Calculations on intermetallic HfFeMg₄ (space group F4̄3m, no. 216) with PBEsol+SOC (remark: not the ground state) yield a magnetic moment of 0.14 Bohr magnetons per atom.